DFT results

amorphous HfO2 with 6.7 OH per nm², reaction O-H* + HfCpCl3 → O-Hf(C5H5)Cl2* + HCl (HfCpCl3 = trichloro(cyclopentadienyl)hafnium) at a full inhibitor layer of acetic acid (bound by AcOH + OH* → C2H3O2* + H2O; 6.7 per nm²), less one molecule per cell,, 1.19 nm² cell, gas at 10 Pa
functional: transition-state theory on rev-vdW-DF2//r²SCAN+rVV10
remark: not checked against measurements; a surface atom is drawn up, over an unknown barrier; from a constrained structure, not a true saddle; one patch of a glass that a learned potential made; with estimated vibrations
log10[k(250 °C)/s⁻¹] for the adsorbed precursor state reacting: -11.1